According to PBEsol, CoPt4Ni4 in I4/mmm, no. 139 has a magnetic moment per atom of 0.67 μB per atom.

According to r2SCAN, Tl2MnBrCl5 in I4mm, no. 107 has a magnetic moment per atom of 0.33 μB per atom.

According to rVV10, MnSnSe4 in P2/m, no. 10 has a magnetic moment per atom of 0.46 μB per atom.

According to r2SCAN, VCrMnSi(110) surface in F-43m, no. 216 (8.0 Å thick film) (remark: doubtful) has a magnetic moment per atom of 0.80 μB per atom.

According to PBEsol, fcc Ni(110) surface (12.2 Å thick film) has a magnetic moment per atom of 0.65 μB per atom.

According to HSE06, the (110) surface of Hf2NiAg3 in P4mm (4.8 Å film) has a magnetic moment per atom of 0.01 μB per atom.

According to HSE06+D3(BJ), a two-dimensional structure of VTe3 in P21/m, no. 11 (1-layer-thick film) (remark: doubtful: the run may have ended in a false, metastable or unconverged electronic or spin state) has a magnetic moment per atom of 0.30 μB per atom.

According to LDA, Fe4B3(001) surface in C2/c, no. 15 (11.1 Å thick film) has a magnetic moment per atom of 0.96 μB per atom.